Simulation summary

We ran r2SCAN+rVV10 on Ba2GeP2 (P2_1/c) and found that its magnetic moment is 0.00 μB per atom.
We ran r2SCAN+D4 on AlGeTe (R-3m) and found that its magnetic moment is 0.00 μB per atom.
We ran DFT-r2SCAN on LiLuS2 (R-3m) and found that its magnetic moment is 0.00 μB per atom.
We ran DFT-r2SCAN on Pt2Bi3Sb (P2_1) and found that its magnetic moment is 0.00 μB per atom.
We ran DFT-r2SCAN on HfVGe (I4/mmm) and found that its magnetic moment is 0.00 μB per atom.
We ran DFT-r2SCAN on Ti3SiO8 (I-42m) and found that its magnetic moment is 0.00 μB per atom.
When Ca5Al2Bi6 (Pbam) is calculated with r2SCAN+rVV10, the magnetic moment is 0.00 μB per atom.
When LiMoN2 (R3m) is calculated with DFT-r2SCAN (remark: the magnetic order is undecided), the magnetic moment is 0.08 μB per atom.